Task: estimate the r2SCAN+rVV10 result for an isolated sheet of rhombohedral boron nitride (1-layer-thick film).
Answer: electron affinity 0.87 eV
As measured, BN (cubic, F-43m) has an electron affinity of -0.3 eV.

Task: estimate the PBE+D3(BJ) result for monoclinic InTeI (space group P21/c, no. 14).
Answer: hole mass (harmonic mean over directions) 0.533 m_e